Sr2NbO3N [P21]
functional: r2SCANh
calculated band gap: 2.3 eV

Na2YAuO3 [#123]
functional: r2SCAN+rVV10
calculated band gap: 1.4 eV